Simulation summary

| Formula | Symmetry | Case | Method | Electron affinity [eV] |
|---|---|---|---|---|
| In2Ga3P5(100) surface | Imm2 | 8.0 Å film | PBE0@PBE | 3.38 |
| WTe2 | - | 2D form | HSE | 3.30 |
| CdInAlO4(11-20) surface | R3m | 8.4 Å film | WC | 4.78 |
| β-GaS | P63/mmc | sheet, 1 layer | optB86b-vdW | 3.91 |
| FeS2 | - | (001) surface slab, about 8 Å thick, with Se for the outermost S | GGA-PBE | 3.95 |
| chalcopyrite BeSnAs2 | I-42d | (110) surface, 15.8 Å film | HSE06+D3(BJ) | 4.32 |
| BP(11-20) surface | R-3m | 6.4 Å film | GGA-PBE | 4.85 |
| tetragonal SrHfO3 | I4/mcm | (100) surface, 8.6 Å film | GGA-PBEsol | 2.33 |